Calculated properties

| crystal | space group | case | functional | remark | result | measured |
|---|---|---|---|---|---|---|
| the aqueous reaction SiF2(NH2)2 + H2O → NH3 + SiF2(OH)(NH2) | - | undissociated molecules at 1 mol/L in pure water, no explicit solvent | ωB97M-V/C-PCM//B3LYP-D4 | checked against only a few measurements | G(products) − G(reactants) at 25 °C -43.6 kJ mol⁻¹ | - |
| 3C-carborundum | - | fluorine incorporated on the carbon sublattice, BTE-RTA, T = 300 K, q = +3, n_def = 1e20 cm⁻³, carrier-phonon scattering not included | HSE06 (partly with r2SCAN force constants) + T-matrix and Boltzmann transport | the same calculation in r2SCAN missed its lab check on dopants that give free carriers; the defect's scattering is probably a little low; rough, as a distortion around the defect is nearly unstable | frequency at which the cumulative κ_L reaches 50% of its total 4.2 THz; phonon mean free path at 50% cumulative thermal conductivity 290 nm | - |
| Si (elemental silicon) | - | aluminum–indium complex (Al_Si–In_Si), charge -1, spin 1/2, about C3v symmetry, nucleus: In with 3 Si at 2.52 Å and 1 Al at 2.71 Å, part of the defect, 2.71 Å from the atom with the most spin | PBEsol on HSE06 geometries | the isotropic part lacks core polarization | ¹¹⁵In isotropic hyperfine constant 73.7 MHz; axial component of the ¹¹⁵In hyperfine tensor, (A∥ − a_iso)/2 119 MHz | - |
| a Ga dangling bond (backed by three N) near the interface of SiO2 on the polar faces of GaN | - | 0.7 Å into the GaN from interface 1, the Ga face, (0001), of GaN against SiO2, total charge 0, reaction: Ga-H + H2O → Ga-OH + H2 | r2SCAN+rVV10 + transition-state theory with a kT/h prefactor | one path at one site in one model; an end point may not be fully relaxed; more than one step, with one saddle converged; not checked against measurements | lg(k_f/s⁻¹), ZPE-corrected, at 125 °C -20.1; lg(k_f/s⁻¹), ZPE-corrected, at 400 °C -6.4 | - |
| monoclinic InAl7N8 | Cm, #8 | cobalt incorporated on the aluminum sublattice, alloy with ordered site occupancy, 4b crystallographic site with 4 adjacent nitrogen atoms, 1.89 Å away on average | DFT (r2SCAN) | this charge state isn't settled | closest cobalt–nitrogen distance, charge state +1 1.87 angstrom; distance of the Co atom from the lattice site, charge +1 0.02 angstrom | - |
| orthorhombic Ni2Si (dinickel silicide) | Pnma, #62 | (101) slab, outer planes as cut: Si/Ni/Ni/Ni at depths of 0.0/0.2/0.3/0.7 Å, axes: 5.0 × 3.7 × 7.0 Å | rev-vdW-DF2 | not checked against measurements | electron work function 4.92 eV | Ni2Si (Pnma): work function 4.9 eV |
| dissociative electron capture by gaseous SiOF(OH) to give SiO(OH) + F⁻ | - | - | PBE0-D3(BJ)//ωB97X-D3(BJ) | not checked against measurements | thermodynamic energy threshold E_thr at 0 K 2.87 eV | - |
| the gas-phase dissociation Ti(C5Me5)(OMe)⁻ → Ti(C5Me5)⁻ + OCH3 | - | - | ωB97M-V//ωB97X-D3(BJ) | not checked against measurements; a ground state's spin is unsure; more diffuse functions might bind the anion more | energy of dissociation at 0 K 4.55 eV | - |
| reaction FeCl(g) → Fe(g) + Cl(g) | - | - | r2SCAN-D4//ωB97X-D3(BJ) | not checked against measurements; a ground state's spin is unsure | dissociation energy at 0 K 3.89 eV | - |
| a-InGaZnO (In:Ga:Zn = 5:1:3) | - | O atom (bonded to 2 In and 1 Ga; to 3 In and 1 Ga without the defect; 3.66 Å from the defect) at interstitial H (charge +1; as a hydroxyl; nearest metals Zn at 2.4 Å, In at 2.7 Å, In at 2.9 Å, In at 2.9 Å and In at 2.9 Å) | DFT (r2SCAN) | such values missed their lab check; a learned potential made the glass; includes a lasting rearrangement of the glass | ¹⁷O NMR quadrupolar coupling parameter C_Q 3.92 MHz; η_Q 0.86 | - |
| pair of neutral Li and Nb atoms in vacuum | - | lowest state found, impact parameter b = 0, vs. E_cm | scalar-relativistic r2SCAN | not checked against measurements | internuclear separation at closest approach for E = 1000 eV 0.3138 angstrom; internuclear separation at closest approach for E = 3000 eV 0.1803 angstrom | - |
| gaseous Ni(SiH2Cl)Cl(PF3)3 | - | - | ωB97X-D3(BJ) | a species has a lower, rearranged form | permanent dipole moment 2.47 D | - |
| gaseous Sn(dmap)2 | - | dmap: 1-dimethylamino-2-propoxo | PBE0-D3(BJ) | - | permanent dipole moment 0.10 D; E(HOMO) -5.57 eV; computed E_LUMO − E_HOMO 5.37 eV; zero-point vibrational energy (ZPVE) 905.4 kJ mol⁻¹; standard entropy S° at 298 K 575 J/(mol K); harmonic wavenumber of the strongest infrared band 3001 cm^-1 | - |
| regular Si–Si bond near the Si(001)/SiO2 interface | - | 0.2 Å into the amorphous SiO2 from interface 2, total charge 0, reaction: Si-Si + HF → Si-F + H-Si | r2SCAN + transition-state theory with a kT/h prefactor | one path at one site in one model; not checked against measurements | lg(k_f/s⁻¹), ZPE-corrected, at 125 °C 3.9; lg(k_f/s⁻¹), ZPE-corrected, at 400 °C 7.8; log10 of the ZPE-corrected reverse rate constant in s⁻¹ at 125 °C -12.6; log10 of the ZPE-corrected reverse rate constant in s⁻¹ at 400 °C -1.9 | - |
| cubic Cu (copper) | Fm-3m, #225 | freestanding 1.43 nm thick membrane with (100) surface orientation, made, number of atomic layers N = 8 | RPBE on rescaled r2SCAN geometries | not checked against measurements | formation energy per atom relative to the parent bulk crystal at 0 K 0.128 eV/atom; surface excess energy based on nominal area at 0 K 1.22 J/m2 | - |
| Cl at the Rh(111)/TaN(0001) coincidence interface with N-terminated WC-type TaN | - | 1.00 nm² of interface per solute atom, surface cell ratio 16:13, relative rotation 13.9°, residual TaN strain 1.5% / 1.5% | DFT (r2SCAN) | not checked against measurements; an idealized interface, with no sites tried inside the TaN; the fracture surfaces are metastable; the host has moments that may be an artifact | free-surface segregation energy of a solute from a substitutional site in bulk Rh to the TaN fracture surface (negative if bound) -6.45 eV | - |
| self-trapped holes (a peroxide at charge +2) in amorphous InGaZnO4 (cooled at 270 K/ps) | - | on atoms within a few Å of an O site at the top of the valence band, originally bonded to Zn at 1.84 Å, Ga at 1.89 Å, Zn at 1.92 Å | DFT (r2SCAN) | a learned potential made the glass; not checked against measurements, and a related check on crystals missed; a single hole may be bound too weakly; one site in one model; the holes would rather be in the valence band | (2+/1+) level's depth below the conduction band minimum 1.58 eV; (2+/1+) level relative to the valence band maximum -0.17 eV | - |
| dissociation step *Al(CH3)Cl2 → *AlCl2 + *CH3 on the (110) facet of Mo | - | - | RPBE//rev-vdW-DF2 | no saddle, as the path falls straight to the products; a reactant or product has no intact minimum; further bonds break past the saddle | barrier along the proposed path, relative to the gas-phase reactant -0.43 eV | - |
| MgO (magnesia) | - | diffusion of oxygen-site chlorine via oxygen vacancies, path: the lowest for long-range travel, charge +3 | DFT (r2SCAN) | a rival form or path lies close; an unconfirmed saddle; not checked against measurements | volume of migration, defined as +∂E_m/∂p 4.9 Å3; dE_m/dε for in-plane biaxial strain, (001) plane (ε > 0 in tension, min. over orientations) -120 meV/%; dE_m/dε for in-plane biaxial strain, (001) plane (ε > 0 in tension, max. over orientations) -46 meV/%; min. dE_m/dε over orientations (uniaxial stress ∥ [110], tensile ε > 0) -170 meV/%; highest change in migration barrier per unit tensile strain over all orientations, uniaxial stress along [110] 56 meV/% | - |
| single oxygen vacancy flanked by 2 N that substitute for 2 O, near the interface of amorphous Al2O3 on amorphous InGaZnO4 | - | z = 2.4 Å into amorphous InGaZnO4, with z = 0 at interface 1 | TASK | one site in one model; a nearby site is lower; a lower state of another sort isn't counted; the defect moves or rebonds away from this site; includes a wider rearrangement of the stack; the same calculation in HSE06 missed its lab check | thermodynamic transition level ε(+4/+3) relative to the valence band maximum of amorphous InGaZnO4 1.36 eV; thermodynamic transition level ε(+4/0) relative to the valence band maximum of amorphous InGaZnO4 1.16 eV; thermodynamic transition level ε(+3/0) relative to the valence band maximum of amorphous InGaZnO4 1.09 eV | - |
| gas-phase reaction CH3C(O)OH + SiH(NH2)3 → H2 + Si(NH2)3(OC(O)(CH3)) | - | second reactant: a molecular model of a hydride on nitride; surface modeled: silicon nitride | ωB97M-V//ωB97X-D3(BJ) | - | Eckart transmission coefficient for the highest-energy transition state at 100 °C 1; Eckart transmission coefficient for the highest-energy transition state at 200 °C 1; Eckart transmission coefficient for the highest-energy transition state at 300 °C 1; Eckart transmission coefficient for the highest-energy transition state at 400 °C 1 | - |
| cyclo[C(CH2CH3)CH2CH2CH2CH] adsorbed on Si-terminated IrSi(011) (axes b < a < c) | - | - | optB88-vdW//rev-vdW-DF2 | the same calculation in rev-vdW-DF2 missed its lab check | adsorption energy ΔE_ads (exothermic negative) -1.30 eV; formation energy with CH4(g) and H2(g) as reference states 4.57 eV | - |
| pair of neutral B and Sn atoms in vacuum | - | lowest-energy state found, with respect to the isolated atoms | scalar-relativistic Hartree-Fock | not checked against measurements | interatomic potential at 0.9 Å 74.80 eV; interatomic potential at 1 Å 49.42 eV; interatomic potential at 1.1 Å 33.32 eV; interatomic potential at 1.2 Å 22.60 eV; interatomic potential at 1.3 Å 15.20 eV; interatomic potential at 1.4 Å 9.922 eV | - |
| a-InGaZnO (In:Ga:Zn = 1:1:4) | - | O atom (bonded to 1 In, 1 Ga and 2 Zn; 3.19 Å from the defect) at an O vacancy holding one H (charge +1; as H on metal; the missing O was bonded to 1 Ga and 2 Zn; nearest metals Ga at 1.7 Å, Zn at 1.9 Å, Zn at 2.9 Å, Ga at 3.4 Å and Zn at 3.4 Å) | DFT (r2SCAN) | not checked against measurements; a learned potential made the glass; without the cell's charged background, about 0.2 eV higher per unit of positive charge; with the core hole its sign may differ | initial-state O 1s core-level shift (CLS) from the mean O binding energy in the defect-free film -0.17 eV; O 1s binding energy shift in the initial-state approximation, relative to the same atom without the defect 0.15 eV | - |
| bare W(100) surface | - | one impact of a neutral 8 eV He atom, incident along the normal, on a line that passes 0.19 Å from W 1.5 Å below the top and 0.21 Å from W 4.7 Å below the top, slab at 0 K, depths below the host's highest atom, negative above it | r2SCAN molecular dynamics | one trajectory, not a mean | ΔE_pot(t = 0.7 fs) 0.11 eV; ΔE_pot(t = 4 fs) 0.36 eV; ΔE_pot(t = 7.4 fs) 0.97 eV; ΔE_pot(t = 11.1 fs) 2.21 eV; ΔE_pot(t = 15.3 fs) 3.96 eV; ΔE_pot(t = 20.1 fs) 7.34 eV | - |
| aqueous oxidation of the Si-Si bond of SiH2(OH)-SiH2CH3 (a cluster model of carbon-doped silicon) by H2O2 | - | 3 additional explicit water molecules, 1 M etchant, single-step oxidation, alternative to the lowest pathway found | DLPNO-CCSD(T)/CBS//B3LYP-D4 plus ωB97M-V/SMD solvation | this method missed its lab check | Δ‡G at 25 °C (greatest increase from the reactants or any preceding local minimum) 118.0 kJ mol⁻¹ | - |
| step in which adsorbed CH2CHCHCH2 and adsorbed O react to give adsorbed CH2CHCHCH and adsorbed OH on Ru(10-15) | - | - | rev-vdW-DF2 | this method missed its lab check | E_a relative to separately adsorbed reactants 1.85 eV | - |
| RhAl | Pm-3m | free-standing 1.05 nm thick (110) film, 5 atomic layers, 300 K, current along [1-10] | DFT (r2SCAN) | not checked against measurements | ballistic conductance per unit width 5.26 G₀/nm; Sharvin conductance per unit cross section G_Sh/A 0.387 ×10¹⁵ S/m²; ballistic G/A as a fraction of the bulk value 0.941; CRTA conductivity divided by the bulk value at identical τ 0.823 | - |
| aqueous Ga-O scission with HBr as the etching species (Ga(OH)2(H2O)-OGa(OH)2(H2O) cluster for Ga2O3) | - | via initial addition of the incoming ligand to the metal, 1 M etchant as a preformed complex, 3 added explicit waters | PBE0-D3(BJ)/SMD//B3LYP-D4 | this method missed its lab check; the change with temperature is unreliable; the metal has fewer neighbors than in many solids, so may react far more easily than its film; the metal may hold too few waters; ωB97M-V's barriers on metals are below measured ones; forms with a further bridge, which can be much lower, were left out | log10 of the Eyring rate constant per bond (s⁻¹) at 80 °C and 1 M preassociated etchant 7.0 | - |
| amorphous Si3N4 with 4.3 NH2 and 4.3 NH per nm² | - | reaction CHO2* + H2 → HCOOH + H* at a full inhibitor layer of HCOOH (bound by HCOOH + NH2* → CHO2* + NH3; 4.3 per nm²), 1.16 nm² cell | HSE06-D3(BJ)//r2SCAN+rVV10 | r2SCAN+rVV10 missed its lab check on layers' densities and losses; its edge-sharing tetrahedra may be unusually reactive; one patch of a glass that a learned potential made; the slab has a lower form | E_TS − E_IS, with the adsorbed state as initial state (IS) 1.99 eV; energy of the transition state with respect to the separated reactants 1.87 eV; reaction energy before product desorption, relative to the separated reactants 0.74 eV; ΔE_rxn (separated reactants → separated products) 0.92 eV; by-product desorption energy 0.18 eV | - |
| gaseous PhCHO⁺ | - | doublet, cation of: benzaldehyde | ωB97X-D3(BJ) | - | vibrational zero-point energy 2.941 eV | - |
| disordered RuO2 adlayer on Ru(0001) with surface OH coverage of 3.8 per nm² (model of native RuOx on Ru) | - | reaction [C4H9S]* + Ru(tmm)(CO)3 → [C4H9S]Ru(tmm)(CO)2* + CO (Ru(tmm)(CO)3 = tricarbonyl(trimethylenemethane)ruthenium) at a full inhibitor layer of butanethiol (bound by BuSH + OH* → C4H9S* + H2O; 3.8 per nm²), less one molecule per cell,, 1.57 nm² surface unit cell | r2SCAN+rVV10 | not checked against measurements; an unconfirmed saddle; one patch of a glass that a learned potential made; the reference layer relaxed to a lower form | E_TS − E_IS, with the adsorbed state as initial state (IS) 2.04 eV | - |